Calculated properties

crystal & space group & system & theory & remark & Fermi contact hyperfine constant for ¹⁹F [MHz] & axial component b of the fluorine-19 hyperfine interaction (A∥ = a$_{iso}$ + 2b) [MHz] \\
\hline
cubic Y2O3 & Ia-3 & F on O's site next to interstitial H, charge -1, spin 1/2, about C1 symmetry, nucleus: F with 4 Y at 2.35 to 2.46 Å and 1 H at 2.48 Å, part of the defect, 2.35 Å from the atom with the most spin & r2SCAN on HSE06 geometries & in a test radical the isotropic part was over 25% off the all-electron value & 12.4 & 2.18 \\
monoclinic ZrO$_{2}$ & P2$_{1}$/c & fluorine on the oxygen site neighboring titanium on the zirconium site (FO–TiZr), charge -1, spin 1, on the O site with 3 Zr at a mean 2.09 Å, about C1 symmetry, nucleus: F with 2 Zr at 2.15 to 2.26 Å and 1 Ti at 2.20 Å, part of the defect, 2.2 Å from the atom with the most spin & r2SCAN on HSE06 geometries & in a test radical the isotropic part was over 25% off the all-electron value & 25.3 & -3.58 \\
hafnium oxide (HfO$_{2}$) & Pca2$_{1}$ & fluorine on the oxygen site neighboring scandium on the hafnium site (FO–ScHf), charge -1, spin 1/2, on the O site with 3 Hf at a mean 2.10 Å, about C1 symmetry, nucleus: F with 1 Sc at 2.14 Å and 2 Hf at 2.18 to 2.32 Å, part of the defect, 2.32 Å from the atom with the most spin & r2SCAN on HSE06 geometries & this charge is never the stable one; the electron may be partly the host's own; in a test radical the isotropic part was over 25% off the all-electron value & 271 & 36.0 \\